Compound & Space group & Functional & Remark & ΔH$_{f}$ [eV atom⁻¹] \\
\hline
ordered TlBr$_{0.8}$I$_{0.2}$ & C2/m, #12 & PET-OMat-S (machine-learned potential) & - & -0.96 \\
Y2Ir3Ga & P63/mmc & PET-MAD-S 1.6 (machine-learned potential) & - & -0.91 \\
Ag$_{3}$AsSe$_{4}$ & Pmn2$_{1}$, #31 & HSE06 hybrid DFT & - & -0.16 \\
Zr$_{2}$HfS$_{2}$TeSe$_{3}$ & Cm, #8 & optB88-vdW & doubtful: it includes the strain energy of another functional's geometry & -1.49 \\